DFT results

W [Im-3m], step along [01-1] (that of faces tilted towards (111)) on the (211) surface, unreconstructed, one layer high, from the vicinal (855) surface with terraces 11.8 Å wide by r2SCAN+rVV10 on rescaled PBEsol geometries (remark: this method missed its lab check; not converged with the slab's thickness or the k-mesh; run without spin, though a magnetic state lies lower; depends on the convention for the terraces' area, here their perpendicular projection) → formation energy per step-edge period 478 meV, step line energy 106.7 meV/Å
Ir [Fm-3m], [001] step on the (110) surface, vicinal model: unreconstructed (650), single-height steps, terrace width = 14.9 Å by LDA on rescaled PBEsol geometries (remark: the same calculation in r2SCAN+rVV10 missed its lab check; not converged with the slab's thickness or the k-mesh) → formation energy per step-edge period 316 meV, step line energy 82.6 meV/Å
TiN [Fm-3m], A step (close-packed, with a square microfacet) on the Ti-ended (111) surface, unreconstructed, one layer high, from the vicinal (113) surface with terraces 4.3 Å wide, second lowest-energy edge termination in PBEsol at midway chemical potentials, whose least coordinated atom is Ti with 3 neighbours, with 0.33 more N atoms per period than the crystal and its terraces would have by PBEsol (remark: the same calculation in r2SCAN+rVV10 missed its lab check; the unreconstructed terrace may be unstable against steps) → E_step per period (μ halfway between the pure-element limits) -396 meV, formation energy per unit length of step edge (chemical potentials centered between the pure-element bounds) -133.1 meV/Å, E_step per period (Ti-rich, μ_Ti = μ of pure Ti) 251 meV, E_step per period (N-rich, μ_N = μ of pure N) -1044 meV